Simulation summary

Crystal; Symmetry; Functional; Mixing enthalpy with respect to Fd-3m MgCu2 and Fd-3m CdCu2 [meV atom⁻¹]
tetragonal intermetallic MgCdCu4; No. 119; MACE-MPA-0 (machine-learned potential); -18.68